Computed values

## monoclinic Cu$_2$O [#11]
r²SCAN results
oxygen electric field gradient (V$_{zz}$): -8.33 ×10²¹ V/m²
(V$_{xx}$ − V$_{yy}$)/V$_{zz}$ at the O site: 0.08
magnitude of C$_Q$(O): 5.16 MHz
highest pure quadrupole resonance frequency of oxygen: 1.55 MHz

## orthorhombic WFeSi [#62]
r²SCAN results
tungsten electric field gradient (V$_{zz}$): -6.77 ×10²¹ V/m²
(V$_{xx}$ − V$_{yy}$)/V$_{zz}$ at the W site: 0.32
iron electric field gradient (V$_{zz}$): 0.94 ×10²¹ V/m²
(V$_{xx}$ − V$_{yy}$)/V$_{zz}$ at the Fe site: 0.87
silicon electric field gradient (V$_{zz}$): 0.67 ×10²¹ V/m²
(V$_{xx}$ − V$_{yy}$)/V$_{zz}$ at the Si site: 0.35

## monoclinic CaB$_{12}$Cl$_{12}$ [#15]
r²SCAN+rVV10 results
calcium electric field gradient (V$_{zz}$): 2.87 ×10²¹ V/m²
(V$_{xx}$ − V$_{yy}$)/V$_{zz}$ at the Ca site: 0.13
magnitude of C$_Q$(Ca): 2.83 MHz
highest pure quadrupole resonance frequency of calcium: 0.606 MHz

## orthorhombic CsTlSO$_4$ [#63]
r²SCAN results
cesium electric field gradient (V$_{zz}$): 4.39 ×10²¹ V/m²
(V$_{xx}$ − V$_{yy}$)/V$_{zz}$ at the Cs site: 0.50
magnitude of C$_Q$(Cs): 0.364 MHz
highest pure quadrupole resonance frequency of cesium: 0.076 MHz
thallium electric field gradient (V$_{zz}$): -2.82 ×10²¹ V/m²
(V$_{xx}$ − V$_{yy}$)/V$_{zz}$ at the Tl site: 0.06

## RuCd2H6 [Fm-3m]
r²SCAN results
ruthenium electric field gradient (V$_{zz}$): 0.00 ×10²¹ V/m²
cadmium electric field gradient (V$_{zz}$): 0.00 ×10²¹ V/m²
hydrogen electric field gradient (V$_{zz}$): 1.01 ×10²¹ V/m²
(V$_{xx}$ − V$_{yy}$)/V$_{zz}$ at the H site: 0.00
magnitude of C$_Q$(H): 0.070 MHz
highest pure quadrupole resonance frequency of hydrogen: 0.052 MHz

## rhombohedral MgHf$_3$Ni$_8$ [#160]
r²SCAN results
magnesium electric field gradient (V$_{zz}$): 0.06 ×10²¹ V/m²
(V$_{xx}$ − V$_{yy}$)/V$_{zz}$ at the Mg site: 0.00
magnitude of C$_Q$(Mg): 0.305 MHz
highest pure quadrupole resonance frequency of magnesium: 0.091 MHz

## C12H15ClN2O5 [P-1]
r²SCAN+rVV10 results
chlorine electric field gradient (V$_{zz}$): 35.5 ×10²¹ V/m²
(V$_{xx}$ − V$_{yy}$)/V$_{zz}$ at the Cl site: 0.11
magnitude of C$_Q$(Cl): 70.1 MHz
highest pure quadrupole resonance frequency of chlorine: 35.1 MHz

## orthorhombic Ba$_3$ZnGa [#63]
r²SCAN+rVV10 results
zinc electric field gradient (V$_{zz}$): -0.35 ×10²¹ V/m²
(V$_{xx}$ − V$_{yy}$)/V$_{zz}$ at the Zn site: 0.60
magnitude of C$_Q$(Zn): 1.02 MHz
highest pure quadrupole resonance frequency of zinc: 0.289 MHz
gallium electric field gradient (V$_{zz}$): 0.89 ×10²¹ V/m²
(V$_{xx}$ − V$_{yy}$)/V$_{zz}$ at the Ga site: 0.14

## tetragonal Zr$_5$TaGe$_4$ [#83]
r²SCAN results
tantalum electric field gradient (V$_{zz}$): 0.39 ×10²¹ V/m²
(V$_{xx}$ − V$_{yy}$)/V$_{zz}$ at the Ta site: 0.00
magnitude of C$_Q$(Ta): 29.8 MHz
highest pure quadrupole resonance frequency of tantalum: 6.38 MHz
germanium electric field gradient (V$_{zz}$): 7.23 ×10²¹ V/m²
(V$_{xx}$ − V$_{yy}$)/V$_{zz}$ at the Ge site: 0.25

## monoclinic Sc$_4$Mo$_2$Zn$_3$C$_3$ [#15]
r²SCAN results
molybdenum electric field gradient (V$_{zz}$): 6.20 ×10²¹ V/m²
(V$_{xx}$ − V$_{yy}$)/V$_{zz}$ at the Mo site: 0.07
magnitude of C$_Q$(Mo): 3.30 MHz
highest pure quadrupole resonance frequency of molybdenum: 0.989 MHz

## monoclinic CrNi$_6$Pt$_2$ [#12]
r²SCAN results
chromium electric field gradient (V$_{zz}$): 0.93 ×10²¹ V/m²
(V$_{xx}$ − V$_{yy}$)/V$_{zz}$ at the Cr site: 0.03
magnitude of C$_Q$(Cr): 3.36 MHz
highest pure quadrupole resonance frequency of chromium: 1.68 MHz

## orthorhombic Al$_2$HfO$_5$ [#63]
r²SCAN results
aluminum electric field gradient (V$_{zz}$): 1.98 ×10²¹ V/m²
(V$_{xx}$ − V$_{yy}$)/V$_{zz}$ at the Al site: 0.29
magnitude of C$_Q$(Al): 7.04 MHz
highest pure quadrupole resonance frequency of aluminum: 2.08 MHz
hafnium electric field gradient (V$_{zz}$): -5.94 ×10²¹ V/m²
(V$_{xx}$ − V$_{yy}$)/V$_{zz}$ at the Hf site: 0.45

## monoclinic Pb2Rb2Se6U [C2/m]
r²SCAN+rVV10 results
rubidium electric field gradient (V$_{zz}$): -3.44 ×10²¹ V/m²
(V$_{xx}$ − V$_{yy}$)/V$_{zz}$ at the Rb site: 0.59
magnitude of C$_Q$(Rb): 11.1 MHz
highest pure quadrupole resonance frequency of rubidium: 5.87 MHz
lead electric field gradient (V$_{zz}$): -4.51 ×10²¹ V/m²
(V$_{xx}$ − V$_{yy}$)/V$_{zz}$ at the Pb site: 0.83

## SrAu3Sn3 [Pmmn]
r²SCAN results
strontium electric field gradient (V$_{zz}$): 1.79 ×10²¹ V/m²
(V$_{xx}$ − V$_{yy}$)/V$_{zz}$ at the Sr site: 0.94
magnitude of C$_Q$(Sr): 13.2 MHz
highest pure quadrupole resonance frequency of strontium: 2.04 MHz

## orthorhombic SrCaGa$_4$ [#44]
r²SCAN results
strontium electric field gradient (V$_{zz}$): 3.40 ×10²¹ V/m²
(V$_{xx}$ − V$_{yy}$)/V$_{zz}$ at the Sr site: 0.13
magnitude of C$_Q$(Sr): 25.1 MHz
highest pure quadrupole resonance frequency of strontium: 4.18 MHz
calcium electric field gradient (V$_{zz}$): 0.80 ×10²¹ V/m²
(V$_{xx}$ − V$_{yy}$)/V$_{zz}$ at the Ca site: 0.15

## monoclinic NaNiCo$_3$O$_8$ [#12]
r²SCAN+U results
sodium electric field gradient (V$_{zz}$): -0.91 ×10²¹ V/m²
(V$_{xx}$ − V$_{yy}$)/V$_{zz}$ at the Na site: 0.26
magnitude of C$_Q$(Na): 2.30 MHz
highest pure quadrupole resonance frequency of sodium: 1.16 MHz
nickel electric field gradient (V$_{zz}$): -1.50 ×10²¹ V/m²
(V$_{xx}$ − V$_{yy}$)/V$_{zz}$ at the Ni site: 0.01

## orthorhombic La$_5$CoGa$_2$ [#55]
r²SCAN results
cobalt electric field gradient (V$_{zz}$): 13.7 ×10²¹ V/m²
(V$_{xx}$ − V$_{yy}$)/V$_{zz}$ at the Co site: 0.11
magnitude of C$_Q$(Co): 139 MHz
highest pure quadrupole resonance frequency of cobalt: 29.8 MHz
gallium electric field gradient (V$_{zz}$): -2.20 ×10²¹ V/m²
(V$_{xx}$ − V$_{yy}$)/V$_{zz}$ at the Ga site: 0.69

## hexagonal HoAuIn [#189]
r²SCAN results
indium electric field gradient (V$_{zz}$): -6.64 ×10²¹ V/m²
(V$_{xx}$ − V$_{yy}$)/V$_{zz}$ at the In site: 0.51
magnitude of C$_Q$(In): 124 MHz
highest pure quadrupole resonance frequency of indium: 20.2 MHz

## tetragonal La$_5$SnSe$_4$ [#87]
r²SCAN+rVV10 results
tin electric field gradient (V$_{zz}$): 3.36 ×10²¹ V/m²
(V$_{xx}$ − V$_{yy}$)/V$_{zz}$ at the Sn site: 0.00
selenium electric field gradient (V$_{zz}$): -1.06 ×10²¹ V/m²
(V$_{xx}$ − V$_{yy}$)/V$_{zz}$ at the Se site: 0.23

## tetragonal Ti$_2$GaAl$_2$ [#83]
r²SCAN results
titanium electric field gradient (V$_{zz}$): -3.35 ×10²¹ V/m²
(V$_{xx}$ − V$_{yy}$)/V$_{zz}$ at the Ti site: 0.59
magnitude of C$_Q$(Ti): 20.0 MHz
highest pure quadrupole resonance frequency of titanium: 4.13 MHz
aluminum electric field gradient (V$_{zz}$): 2.22 ×10²¹ V/m²
(V$_{xx}$ − V$_{yy}$)/V$_{zz}$ at the Al site: 0.64

## hexagonal Sr$_2$Ga$_3$Al [#187]
r²SCAN results
strontium electric field gradient (V$_{zz}$): -0.82 ×10²¹ V/m²
(V$_{xx}$ − V$_{yy}$)/V$_{zz}$ at the Sr site: 0.00
magnitude of C$_Q$(Sr): 6.05 MHz
highest pure quadrupole resonance frequency of strontium: 1.01 MHz
aluminum electric field gradient (V$_{zz}$): 1.83 ×10²¹ V/m²
(V$_{xx}$ − V$_{yy}$)/V$_{zz}$ at the Al site: 0.00

## rhombohedral Ca$_3$YPd$_8$ [#160]
r²SCAN results
yttrium electric field gradient (V$_{zz}$): 0.02 ×10²¹ V/m²

## tetragonal LaRuGe [#129]
r²SCAN results
lanthanum electric field gradient (V$_{zz}$): -3.77 ×10²¹ V/m²
(V$_{xx}$ − V$_{yy}$)/V$_{zz}$ at the La site: 0.00
magnitude of C$_Q$(La): 18.8 MHz
highest pure quadrupole resonance frequency of lanthanum: 4.03 MHz
ruthenium electric field gradient (V$_{zz}$): 2.18 ×10²¹ V/m²
(V$_{xx}$ − V$_{yy}$)/V$_{zz}$ at the Ru site: 0.00

## rhombohedral Cs$_2$RbMn$_3$Cl$_9$ [#166]
r²SCAN+U+rVV10 results
cesium electric field gradient (V$_{zz}$): 2.30 ×10²¹ V/m²
(V$_{xx}$ − V$_{yy}$)/V$_{zz}$ at the Cs site: 0.00
magnitude of C$_Q$(Cs): 0.190 MHz
highest pure quadrupole resonance frequency of cesium: 0.041 MHz
rubidium electric field gradient (V$_{zz}$): 0.58 ×10²¹ V/m²
(V$_{xx}$ − V$_{yy}$)/V$_{zz}$ at the Rb site: 0.00